Calculated properties

We ran DFT-LDA on NaCl-type scandium arsenide (-1% (001) biaxial strain) and found that its lowest zone-centre optic mode frequency (negative when imaginary) is 253.9 1/cm.

We ran revPBE on hcp ruthenium metal in P6<sub>3</sub>/mmc, No. 194 and found that its lowest zone-centre optic mode frequency (negative when imaginary) is 192.3 1/cm.

We ran EAM (force field) on D022 titanium trialuminide in I4/mmm, No. 139 (pressurized to 1.5 GPa) (remark: doubtful: it relaxed to a cell whose proportions differ from the given one's by over 8%) and found that its lowest zone-centre optic mode frequency (negative when imaginary) is 229.3 1/cm.

When aluminum nitride in P6<sub>3</sub>/mmc, No. 194 (uniaxial strain ε = +1.5% along [11-20]) is calculated with MEAM (force field), the lowest zone-centre optic mode frequency (negative when imaginary) is 120.4 1/cm.

When PtTaRu<sub>2</sub> in Fm-3m, No. 225 is calculated with DFT (PBEsol), the lowest zone-centre optic mode frequency (negative when imaginary) is 113.3 1/cm.

When SnGeSSe in R3m, No. 160 is calculated with MACE-MPA-0 (machine-learned potential), the lowest zone-centre optic mode frequency (negative when imaginary) is 64.82 1/cm.

When SnSi2Ge3 in Imm2 (-2.4% biaxial strain in the (001) plane) is calculated with DFT (PBEsol), the lowest zone-centre optic mode frequency (negative when imaginary) is 55.68 1/cm.

We ran DFT (PBEsol) on ScF3 in P-3m1 and found that its lowest zone-centre optic mode frequency (negative when imaginary) is 157.3 1/cm and its mean clamped-ion dielectric constant is 2.839.